First-principles data

berndtite (tin disulfide) (P-3m1, No. 164), -0.8% biaxial strain in the (0001) plane by PBE0 => calculated direct band gap 3.426 eV; vs experiment: unstrained SnS2 (CdI2 type, P-3m1): smallest direct gap 2.88 eV (single crystal, forbidden direct transitions, optical absorption)
HfSi5N8 (I-4), on the lattice of HfGe5N8 by HSE06@PBE => calculated direct band gap 3.655 eV
SnGeO4 (Cmmm), +2.4% uniaxial strain along [010] by PBE => calculated direct band gap 0.539 eV
β-sodium disulfide, -1% uniaxial strain along [0001] by PBE => calculated direct band gap 1.292 eV
AgBiO2 (C2/m) by HSE06@PBE => calculated direct band gap 3.011 eV
zinc telluride (F-43m, No. 216), -4.5% uniaxial strain along [110] by PBE0 => calculated direct band gap 2.437 eV; vs experiment: unstrained ZnTe (cubic, F-43m): band gap 2.25 eV (300 K)
Ba3HfO5 (I4/mcm, No. 140) by HSEsol => calculated direct band gap 3.835 eV
Sc2InN3 (Immm, No. 71), -1% uniaxial strain along [010] by LDA => calculated direct band gap 1.465 eV